DFT-r2SCAN gives amorphous Sb15Ge9S44Te32 (remark: a learned potential made the glass) an εs of 18.2. r²SCAN+rVV10 gives amorphous Ge41Te59 (remark: a learned potential made the glass) a gravimetric density of 5.516 g/cm³, a Young modulus of 27.0 GPa, an average atomic coordination of 2.84, an average bond length of 2.704 Å and a ΔEf of 0.0546 eV atom⁻¹. r²SCAN+rVV10 predicts that amorphous 36.8Al2O3-23.2Ta2O5-40HfO2 (mol%) (remark: a learned potential made the glass) has a gravimetric density of 6.625 g/cm³, a Young modulus of 132 GPa, an average coordination number of the cations of 5.43, an average bond length of 1.953 Å and a ΔEf of -3.28 eV atom⁻¹. DFT-r2SCAN predicts that amorphous Sb24Ge10Se66 (remark: a learned potential made the glass) has an εs of 17.7. DFT-r2SCAN gives amorphous Al0.51Si0.49O1.143N0.402 (remark: a learned potential made the glass) an εs of 7.17. r²SCAN+rVV10 gives amorphous 59.3Al2O3-17.7B2O3-23SiO2 (mol%) (remark: a learned potential made the glass) a gravimetric density of 2.835 g/cm³, a Young modulus of 119 GPa, an average coordination number of the cations of 4.21, an average bond length of 1.723 Å and a ΔEf of -3.02 eV atom⁻¹. r²SCAN with HSE06's shift gives amorphous Si61Al39 oxynitride with 60% N (remark: a learned potential made the glass) a calculated Tauc bandgap Eg of 5.02 eV and a refractive index at 633 nm of 1.880. r²SCAN with HSE06's shift gives amorphous 85.1SiO2-14.9Y2O3 (mol%) (remark: a learned potential made the glass) a calculated Tauc bandgap Eg of 6.59 eV and a refractive index at 633 nm of 1.602. a learned potential predicts that amorphous Ge21Se79 has a specific mass of 3.948 g/cm³, a number density of atoms of 30.62 atoms/nm³ and an average coordination number Z of 2.423. r²SCAN+rVV10 predicts that amorphous 48.6Ta2O5-34.9Al2O3-16.5TiO2 (mol%) (remark: a learned potential made the glass) has a gravimetric density of 6.021 g/cm³, a Young modulus of 109 GPa, an average coordination number of the cations of 5.18, an average bond length of 1.911 Å and a ΔEf of -3.10 eV atom⁻¹. DFT-r2SCAN gives amorphous Ge31Sb14Se55 (remark: a learned potential made the glass) an εs of 20.6. r²SCAN with HSE06's shift predicts that amorphous 37.5HfO2-37.5SiO2-15Ta2O5-10Nb2O5 (mol%) (remark: a learned potential made the glass) has a calculated Tauc bandgap Eg of 4.64 eV and a refractive index at 633 nm of 1.931. a learned potential predicts that amorphous Ge27Sb25Te48 has a specific mass of 5.772 g/cm³, a number density of atoms of 31.23 atoms/nm³ and an average coordination number Z of 3.197. r²SCAN with HSE06's shift predicts that amorphous 65ZrO2-35TiO2 (mol%) (remark: a learned potential made the glass) has a calculated Tauc bandgap Eg of 4.28 eV and a refractive index at 633 nm of 2.263. r²SCAN+rVV10 gives amorphous 90.1SiO2-9.9Al2O3 (mol%) (remark: a learned potential made the glass) a gravimetric density of 2.277 g/cm³, a Young modulus of 71.4 GPa, an average coordination number of the cations of 4.01, an average bond length of 1.639 Å and a ΔEf of -2.99 eV atom⁻¹. r²SCAN+rVV10 gives amorphous Sb46Ge13Se41 (remark: a learned potential made the glass) a gravimetric density of 5.349 g/cm³, a Young modulus of 24.1 GPa, an average atomic coordination of 2.82, an average bond length of 2.670 Å and a ΔEf of -0.0658 eV atom⁻¹. DFT-r2SCAN predicts that amorphous In52Al24Sn24 oxide (remark: a learned potential made the glass) has an εs of 15.2. r²SCAN+rVV10 predicts that amorphous 42.7HfO2-35.4ZrO2-12.2Al2O3-9.8Y2O3 (mol%) (remark: a learned potential made the glass) has a gravimetric density of 6.417 g/cm³, a Young modulus of 133 GPa, an average coordination number of the cations of 5.92, an average bond length of 2.095 Å and a ΔEf of -3.64 eV atom⁻¹. r²SCAN with HSE06's shift predicts that amorphous Si0.93Zr0.07O0.255N1.163 (remark: a learned potential made the glass) has a calculated Tauc bandgap Eg of 3.65 eV and a refractive index at 633 nm of 2.029. r²SCAN with HSE06's shift gives amorphous Sn39Ga32Zn29 oxide (remark: a learned potential made the glass) a refractive index at 633 nm of 2.024. DFT-r2SCAN predicts that amorphous Si67Ca33 oxynitride with 33% N (remark: a learned potential made the glass) has an εs of 8.49. r²SCAN+rVV10 gives amorphous 53.7Al2O3-31.5Sc2O3-14.8HfO2 (mol%) (remark: a learned potential made the glass) a gravimetric density of 4.014 g/cm³, a Young modulus of 148 GPa, an average coordination number of the cations of 5.16, an average bond length of 1.955 Å and a ΔEf of -3.46 eV atom⁻¹. r²SCAN+rVV10 gives amorphous 53.6HfO2-11.7Al2O3-21.2GeO2-13.4ZrO2 (mol%) (remark: a learned potential made the glass) a gravimetric density of 7.051 g/cm³, a Young modulus of 136 GPa, an average coordination number of the cations of 5.80, an average bond length of 2.018 Å and a ΔEf of -3.24 eV atom⁻¹. DFT-r2SCAN gives Zr55Si38Ni7 glass (remark: a learned potential made the glass) a gravimetric density of 5.801 g/cm³, an average atomic coordination of 11.7, an average bond length of 2.973 Å and a ΔEf of -0.626 eV atom⁻¹.